Relaxed structures from a DFT study of H2 adsorbed on bare hexagonal La2O3(0001)

They can include metastable forms and reference structures, such as a clean host or a free molecule. Learned potentials proposed many of the starting structures, and made any amorphous part.

A slab (H2La36O54), relaxed in r2SCAN+rVV10 with the first 45 atoms held:
92
Lattice="11.7859 0 0 -5.893 10.2069 0 0 0 27" pbc="T T F"
O 1.963 1.134 5
O 5.891 1.134 5
O 9.82 1.134 5
O -0.001 4.536 5
O 3.927 4.536 5
O 7.856 4.536 5
O -1.966 7.938 5
O 1.963 7.938 5
O 5.891 7.938 5
La -0.001 2.267 5.603
La 3.928 2.267 5.603
La 7.856 2.267 5.603
La -1.965 5.67 5.603
La 1.963 5.67 5.603
La 5.892 5.67 5.603
La -3.93 9.072 5.603
La -0.001 9.072 5.603
La 3.928 9.072 5.603
O 3.926 0 7.106
O 7.855 0 7.106
O 11.784 0 7.106
O 1.962 3.402 7.106
O 5.891 3.402 7.106
O 9.819 3.402 7.106
O -0.002 6.805 7.106
O 3.926 6.805 7.106
O 7.855 6.805 7.106
La 1.96 1.131 8.585
La 5.888 1.131 8.585
La 9.817 1.131 8.585
La -0.005 4.533 8.585
La 3.924 4.533 8.585
La 7.853 4.533 8.585
La -1.969 7.936 8.585
La 1.96 7.936 8.585
La 5.888 7.936 8.585
O -0.004 2.265 9.241
O 3.924 2.265 9.241
O 7.853 2.265 9.241
O -1.968 5.668 9.241
O 1.96 5.668 9.241
O 5.889 5.668 9.241
O -3.933 9.07 9.241
O -0.004 9.07 9.241
O 3.924 9.07 9.241
O 1.959 1.131 11.028
O 5.888 1.131 11.028
O 9.818 1.132 11.027
O -0.005 4.533 11.027
O 3.925 4.534 11.027
O 7.852 4.534 11.024
O -1.969 7.936 11.027
O 1.959 7.936 11.027
O 5.889 7.936 11.026
La -0.003 2.265 11.684
La 3.923 2.265 11.685
La 7.853 2.266 11.682
La -1.97 5.667 11.681
La 1.96 5.667 11.682
La 5.889 5.667 11.681
La -3.933 9.07 11.683
La -0.005 9.07 11.682
La 3.925 9.07 11.682
O 1.962 3.402 13.157
O 5.892 3.401 13.16
O 9.812 3.402 13.158
O -0.005 6.8 13.162
O 3.924 6.803 13.163
O 7.853 6.799 13.16
O -1.967 10.203 13.161
O 1.963 10.204 13.164
O 5.886 10.2 13.163
La 1.959 1.129 14.673
La 5.889 1.13 14.662
La 9.814 1.13 14.661
La -0.006 4.538 14.658
La 3.924 4.534 14.662
La 7.852 4.533 14.664
La -1.967 7.933 14.658
La 1.961 7.936 14.665
La 5.888 7.935 14.663
O -0.01 2.272 15.259
O 3.925 2.266 15.26
O 7.852 2.264 15.267
O -1.969 5.667 15.266
O 1.96 5.668 15.266
O 5.888 5.667 15.266
O -3.93 9.063 15.265
O -0.004 9.069 15.266
O 3.925 9.071 15.27
H 1.827 0.62 17.515
H 1.435 1.257 17.511

A slab (H2La36O54), relaxed in r2SCAN+rVV10 with the first 45 atoms held:
92
Lattice="11.7859 0 0 -5.893 10.2069 0 0 0 27" pbc="T T F"
O 1.963 1.134 5
O 5.891 1.134 5
O 9.82 1.134 5
O -0.001 4.536 5
O 3.927 4.536 5
O 7.856 4.536 5
O -1.966 7.938 5
O 1.963 7.938 5
O 5.891 7.938 5
La -0.001 2.267 5.603
La 3.928 2.267 5.603
La 7.856 2.267 5.603
La -1.965 5.67 5.603
La 1.963 5.67 5.603
La 5.892 5.67 5.603
La -3.93 9.072 5.603
La -0.001 9.072 5.603
La 3.928 9.072 5.603
O 3.926 0 7.106
O 7.855 0 7.106
O 11.784 0 7.106
O 1.962 3.402 7.106
O 5.891 3.402 7.106
O 9.819 3.402 7.106
O -0.002 6.805 7.106
O 3.926 6.805 7.106
O 7.855 6.805 7.106
La 1.96 1.131 8.585
La 5.888 1.131 8.585
La 9.817 1.131 8.585
La -0.005 4.533 8.585
La 3.924 4.533 8.585
La 7.853 4.533 8.585
La -1.969 7.936 8.585
La 1.96 7.936 8.585
La 5.888 7.936 8.585
O -0.004 2.265 9.241
O 3.924 2.265 9.241
O 7.853 2.265 9.241
O -1.968 5.668 9.241
O 1.96 5.668 9.241
O 5.889 5.668 9.241
O -3.933 9.07 9.241
O -0.004 9.07 9.241
O 3.924 9.07 9.241
O 1.96 1.131 11.027
O 5.888 1.132 11.026
O 9.817 1.131 11.026
O -0.004 4.533 11.027
O 3.924 4.533 11.027
O 7.853 4.533 11.023
O -1.969 7.936 11.027
O 1.96 7.936 11.026
O 5.889 7.937 11.028
La -0.004 2.265 11.683
La 3.924 2.265 11.684
La 7.853 2.267 11.681
La -1.97 5.667 11.682
La 1.96 5.668 11.681
La 5.89 5.667 11.682
La -3.933 9.07 11.684
La -0.004 9.07 11.682
La 3.924 9.07 11.682
O 11.778 0 13.162
O 1.958 3.4 13.164
O 5.892 3.402 13.159
O 9.815 3.401 13.159
O -0.003 6.803 13.162
O 3.923 6.802 13.163
O 7.852 6.796 13.157
O -1.964 10.203 13.16
O 1.96 10.204 13.162
La 1.96 1.133 14.673
La 5.89 1.13 14.66
La 9.815 1.131 14.66
La -0.005 4.537 14.66
La 3.924 4.535 14.662
La 7.852 4.535 14.663
La -1.966 7.936 14.66
La 1.961 7.936 14.665
La 5.888 7.936 14.662
O -0.012 2.271 15.27
O 3.929 2.267 15.259
O 7.853 2.266 15.265
O -1.969 5.669 15.264
O 1.96 5.668 15.268
O 5.888 5.669 15.266
O -3.931 9.066 15.257
O -0.003 9.07 15.268
O 3.925 9.071 15.267
H 1.321 1.505 17.43
H 1.954 1.157 17.622

A slab (H2La36O54), relaxed in r2SCAN+rVV10 with the first 45 atoms held:
92
Lattice="11.7859 0 0 -5.893 10.2069 0 0 0 27" pbc="T T F"
O 1.963 1.134 5
O 5.891 1.134 5
O 9.82 1.134 5
O -0.001 4.536 5
O 3.927 4.536 5
O 7.856 4.536 5
O -1.966 7.938 5
O 1.963 7.938 5
O 5.891 7.938 5
La -0.001 2.267 5.603
La 3.928 2.267 5.603
La 7.856 2.267 5.603
La -1.965 5.67 5.603
La 1.963 5.67 5.603
La 5.892 5.67 5.603
La -3.93 9.072 5.603
La -0.001 9.072 5.603
La 3.928 9.072 5.603
O 3.926 0 7.106
O 7.855 0 7.106
O 11.784 0 7.106
O 1.962 3.402 7.106
O 5.891 3.402 7.106
O 9.819 3.402 7.106
O -0.002 6.805 7.106
O 3.926 6.805 7.106
O 7.855 6.805 7.106
La 1.96 1.131 8.585
La 5.888 1.131 8.585
La 9.817 1.131 8.585
La -0.005 4.533 8.585
La 3.924 4.533 8.585
La 7.853 4.533 8.585
La -1.969 7.936 8.585
La 1.96 7.936 8.585
La 5.888 7.936 8.585
O -0.004 2.265 9.241
O 3.924 2.265 9.241
O 7.853 2.265 9.241
O -1.968 5.668 9.241
O 1.96 5.668 9.241
O 5.889 5.668 9.241
O -3.933 9.07 9.241
O -0.004 9.07 9.241
O 3.924 9.07 9.241
O 1.96 1.131 11.024
O 5.888 1.131 11.027
O 9.817 1.131 11.028
O -0.004 4.534 11.028
O 3.924 4.533 11.027
O 7.853 4.533 11.026
O -1.969 7.936 11.027
O 1.96 7.936 11.028
O 5.888 7.936 11.027
La -0.003 2.265 11.682
La 3.923 2.265 11.682
La 7.853 2.265 11.682
La -1.969 5.668 11.682
La 1.96 5.668 11.684
La 5.888 5.668 11.682
La -3.933 9.071 11.682
La -0.004 9.07 11.683
La 3.924 9.069 11.685
O -0.001 0.001 13.159
O 1.959 3.394 13.159
O 5.89 3.4 13.163
O 9.816 3.4 13.164
O -0.007 6.803 13.164
O 3.929 6.799 13.16
O 7.853 6.801 13.163
O -1.97 10.205 13.16
O 1.957 10.206 13.163
La 1.959 1.132 14.664
La 5.888 1.134 14.661
La 9.817 1.132 14.663
La -0.005 4.533 14.663
La 3.927 4.533 14.661
La 7.853 4.533 14.666
La -1.971 7.935 14.661
La 1.959 7.936 14.674
La 5.89 7.934 14.661
O -0.005 2.266 15.268
O 3.924 2.266 15.266
O 7.853 2.265 15.269
O -1.968 5.668 15.268
O 1.962 5.663 15.259
O 5.889 5.667 15.27
O -3.933 9.07 15.266
O -0.012 9.074 15.271
O 3.929 9.07 15.259
H 1.313 8.278 17.433
H 1.929 7.899 17.621
